First-principles data

Crystal	System	Functional	Remark	Core-level Co 2p3/2 binding energy (from the Fermi level, calibrated to one measured line) [eV]
adsorbate-free Co (0001) facet	surface Co atom (bonded to 9 Co, and to N of the adsorbate; level with the adsorbate-free surface's top heavy atom; one of 2 alike) beside reacted NF3 (split into N (on Co) and 3 × F (on Co)), adsorbed at a surface density of 1.19 × 10¹⁴ per cm²	RPBE ΔSCF on r²SCAN+rVV10 geometries	its lab check passed, but had no case like this; its calibration, in a metal, may not carry over; other products may be lower; about the mean of a spin-split line	778.47